Calculated properties

rhombohedral NbTaK2O6 (R3m), P = 6 GPa by PET-OMAD-S (machine-learned potential) -> volume per atom 12 A^3/atom
rhombohedral Hg2Cd2SeTe3 (R3m), ε_biax = -0.75% in the (0001) plane by PET-MAD-S 1.6+D3(BJ) (machine-learned potential) -> volume per atom 33 A^3/atom